{"formula": "freestanding (100)-oriented brookite (Pbca) TiO2 film 6 cation layers thick", "case": "Miller indices referred to a 9.2 × 5.4 × 5.1 Å cell, under -2% biaxial strain, clean surfaces", "xc": "r2SCAN+rVV10", "remark": "not checked against measurements; the k-mesh can miss a band edge", "electron affinity measured from the bulk EC to the mean of the two surface vacuum levels [eV]": 5.16}